MgO, Ga at the Mg position next to Ga at the Mg position, charge +1, spin 1/2, about C2v symmetry, nucleus: Mg with 6 O at 2.05 to 2.13 Å, 4.32 Å from the atom with the most spin, mean of 2 alike / PBEsol on HSE06 geometries (remark: this charge is never the stable one; the isotropic part lacks core polarization) / isotropic hyperfine constant a(²⁵Mg) -8.27 MHz / ²⁵Mg axial hyperfine parameter b (A∥ = a + 2b) -0.24 MHz
4H-SiC, C-on-Si antisite next to Mg at the Si position, 4H polytype, charge +1, spin 3/2, on the hexagonal site of Si and the quasi-cubic site of Si, about Cs symmetry, nucleus: Mg with 4 C at 2.13 to 2.24 Å, part of the defect, 3.02 Å from the atom with the most spin / r2SCAN on HSE06 geometries (remark: the isotropic part lacks core polarization) / isotropic hyperfine constant a(²⁵Mg) 4.96 MHz / ²⁵Mg axial hyperfine parameter b (A∥ = a + 2b) 0.79 MHz